When a 2D sheet of SnHfSe₂Te₂ (Pm) (1 layer) is calculated with PBE+D3(BJ), the mean NN distance is 2.747 angstrom, the thickness d from the bottommost to the topmost atom is 3.438 angstrom, the unit-cell edge length a is 3.808 angstrom and the unit-cell parameter b is 6.955 angstrom.

When the (110) surface of ScInN2 (P4/mmm) (6.8 Å film) is calculated with DFT-LDA, the mean NN distance is 2.211 angstrom, the slab thickness d between the centres of the outermost atoms is 4.583 angstrom and the minimum interatomic distance is 2.159 angstrom.

When a (11-20) surface slab of BeSiP₂ (about 11 Å thick (on the ordered crystal's own axes), with Sb for the outermost P) is calculated with DFT (PBEsol), the mean NN distance is 2.172 angstrom, the thickness d from the bottommost to the topmost atom is 10.53 angstrom and the distance from a substituent to the closest unsubstituted atom of the slab is 2.390 angstrom.

We ran DFT (PBEsol) on the (100) surface of WMoN2 (Imm2) (8.5 Å film) and found that its mean NN distance is 2.106 angstrom, its slab thickness d between the centres of the outermost atoms is 6.984 angstrom and its minimum interatomic distance is 2.058 angstrom.

When the (110) surface plane of titanium aluminide (Pmmm) (4.7 Å film) is calculated with DFT (PBEsol), the mean NN distance is 2.678 angstrom, the slab thickness d between the centres of the outermost atoms is 2.567 angstrom and the minimum interatomic distance is 2.622 angstrom.

When the (100) surface plane of Ta₂CN (Imm2) (7.4 Å film) is calculated with DFT (PBEsol), the mean NN distance is 2.120 angstrom, the slab thickness d between the centres of the outermost atoms is 5.774 angstrom and the minimum interatomic distance is 1.990 angstrom.

We ran DFT (PBEsol) on the (010) surface plane of tungsten diphosphide (Cmc2₁) (5.6 Å film) and found that its mean NN distance is 2.299 angstrom, its slab thickness d between the centres of the outermost atoms is 4.578 angstrom and its minimum interatomic distance is 2.220 angstrom.

When a 2D sheet of CdGeI₄ (Pm) (2 layers) is calculated with PBE+D3(BJ), the mean NN distance is 3.003 angstrom, the thickness d from the bottommost to the topmost atom is 10.39 angstrom and the average layer-to-layer distance is 6.868 angstrom.

We ran PBE+D3(BJ) on a 2D sheet of ZrHf₂Se₆ (C2/m) (2 layers) and found that its mean NN distance is 2.672 angstrom, its thickness d from the bottommost to the topmost atom is 9.272 angstrom and its average layer-to-layer distance is 6.088 angstrom.

We ran DFT (PBE) on the (100) surface plane of Pd₂LaAs₂ (I4/mmm) (4.3 Å film) and found that its mean NN distance is 2.592 angstrom, its slab thickness d between the centres of the outermost atoms is 3.344 angstrom and its minimum interatomic distance is 2.487 angstrom.

We ran DFT (PBEsol) on the (010) surface plane of Ta₃CN₂ (Amm2) (13.7 Å film) and found that its mean NN distance is 2.057 angstrom, its slab thickness d between the centres of the outermost atoms is 12.77 angstrom and its minimum interatomic distance is 1.976 angstrom.

We ran r2SCAN meta-GGA on the (11-20) surface plane of SnPb₂Se₃ (P-3m1) (6.4 Å film) and found that its mean NN distance is 2.879 angstrom, its slab thickness d between the centres of the outermost atoms is 4.261 angstrom and its minimum interatomic distance is 2.780 angstrom.

We ran PBE+D3(BJ) on a sheet of 1T-NbSe2 (P-3m1) (3 layers) and found that its mean NN distance is 2.597 angstrom, its thickness d from the bottommost to the topmost atom is 15.62 angstrom and its average layer-to-layer distance is 6.119 angstrom.

When the (110) surface plane of SnZrS₄ (Imma) (10.3 Å film) is calculated with DFT (PBEsol), the mean NN distance is 2.449 angstrom, the slab thickness d between the centres of the outermost atoms is 8.653 angstrom and the minimum interatomic distance is 2.394 angstrom.

We ran DFT (PBEsol) on the (100) surface of ZrO2 (P42/nmc) (3.6 Å film) and found that its mean NN distance is 1.980 angstrom, its slab thickness d between the centres of the outermost atoms is 1.884 angstrom and its minimum interatomic distance is 1.980 angstrom.

We ran DFT (PBEsol) on the (10-10) surface plane of Al₂Ti₄CN (P-3m1) (5.2 Å film) and found that its mean NN distance is 2.199 angstrom, its slab thickness d between the centres of the outermost atoms is 5.814 angstrom and its minimum interatomic distance is 1.997 angstrom.